{"formula": "monoclinic AlB₂N₂P", "sg": "Cm", "xc": "rVV10", "enthalpy of formation [eV atom⁻¹]": -0.59}
{"formula": "KRbAu2", "sg": "Fm-3m", "xc": "r²SCAN+rVV10", "bulk modulus [GPa]": 20}